First-principles data

When a surface Ru atom (bonded to 9 Ru, and to C and O of the adsorbate; 1.2 Å below the adsorbate-free surface's top heavy atom; one of 3 alike) beside intact adsorbed Co(CO)3(NO) on (2×2)-O/Ru(0001) (0.25 ML, hcp hollow) (surface coverage 0.99 nm⁻²) is calculated with PBEsol ΔSCF on r2SCAN+rVV10 geometries (remark: its lab check passed, but had no case like this), the binding energy of the Ru 3d5/2 photoemission line (zero at the Fermi level, calibrated using one measured line) is 279.82 eV and the Ru 3d5/2 core-level shift with respect to the substrate line is -0.17 eV.